MACE-MPA-0 (machine-learned potential) gives a freestanding sheet of MgSn2GeO4 (remark: doubtful: the cell and its end members may not have kept one structure) an alloy formation energy referenced to the corresponding MgSn3O4 and MgGe3O4 sheets of 11.39 meV per atom.